Simulation summary

Formula & Symmetry & System & Theory & Remark & Result \\
\hline
Zn$_{4}$SbB$_{3}$O$_{10}$ & Cm, #8 & with the lattice vectors of Cd$_{4}$SbB$_{3}$O$_{10}$ & DFT (PBE) & doubtful & hole effective mass (harmonic mean over directions) 2.675 mₑ \\
NaLiNb2O6 & R3 & - & HSE06@PBE & - & calculated direct gap E$_{g}$,dir 5.166 eV \\
ordered MgS$_{0.5}$Se$_{0.5}$ & Cm, #8 & - & DFT (PBE) & - & mean atomic volume 25.4 Å3/atom \\
GeAs2S2Te2 & I-4m2 & - & DFT (PBE) & - & DOS near E$_{F}$ (about ±0.2 eV) 0.332 states/eV per atom \\
TaSSe & - & freestanding sheet, in-plane strain: +2%, biaxial & DFT (r2SCAN) & doubtful & workfunction 5.88 eV \\
ordered Sc$_{0.6}$Al$_{0.4}$N & R$\bar{3}$m, #166 & - & PET-OMat-S (machine-learned potential) & - & E$_{form}$ -1.62 eV/atom \\
InAl$_{2}$F$_{9}$ & P4/mmm, #123 & at 6 gigapascals & hybrid DFT (HSE06) & - & calculated E$_{gap}$ 7.53 eV \\
ordered Cd$_{0.5}$Zn$_{0.5}$Se & P3m1, #156 & - & SevenNet-0 (machine-learned potential) & without LO-TO splitting & top zone-centre optical mode 189 cm⁻¹ \\
wurtzite Si$_{0.5}$Ge$_{0.5}$ & - & - & DFT (PBEsol) & - & mean atomic volume 21.2 Å3/atom \\
α-sodium trioxovanadate(V) & - & (001) biaxial strain, ε = -2% & DFT (PBE) & doubtful & hole effective mass (harmonic mean over directions) 4.445 mₑ \\
Ta$_{6}$NbC$_{7}$ & R$\bar{3}$m, #166 & (0001) biaxial strain, ε = -1% & DFT (PBEsol) & - & DOS near E$_{F}$ (about ±0.4 eV) 0.310 states/eV per atom; ΔE vs. the undeformed cell 4.624 meV per atom; average in-plane normal stress (+ tensile, − compressive) -6.771 GPa \\
Y6AlC2Pb & P4/mmm & -3% biaxial strain in the (001) plane & DFT (LDA) & - & out-of-plane strain normal to (001) 1.108 % \\